Computed values

Within LAK on r2SCAN geometries, an O atom (bonded to 2 In and 2 Zn; 3.12 Å from the defect) at interstitial H (charge +1; as a hydroxyl; nearest metals Zn at 2.3 Å, Ga at 2.5 Å, Zn at 2.6 Å, Ga at 2.7 Å and Zn at 3.4 Å) in amorphous InGaZnO₄ (remark: such values missed their lab check; a learned potential made the glass) is found to have a ¹⁷O quadrupolar coupling constant C_Q of 1.60 MHz.
Within ωB97M-V//r2SCAN+rVV10, the reaction O-[C4H12NSi]* + HfCp2Me2 → O-Hf(C5H5)2Me* + [C4H12NSi]Me (HfCp2Me2 = bis(cyclopentadienyl)dimethylhafnium) at a full inhibitor layer of bis(dimethylamino)dimethylsilane (bound by SiMe2(NMe2)2 + H* → SiC4H12N* + C2H7N; 2.1 per nm²), less one molecule per cell, on a-SiO₂ with a surface OH coverage of 4.1 per nm² (in-plane cell area 1.45 nm²) (remark: not checked against measurements; one patch of a glass that a learned potential made; the reference layer relaxed to a lower form; the slab has a lower form) is found to have a ΔE, separated reactants → adsorbed products of -0.47 eV and an overall reaction energy, separated reactants to separated products of -0.39 eV.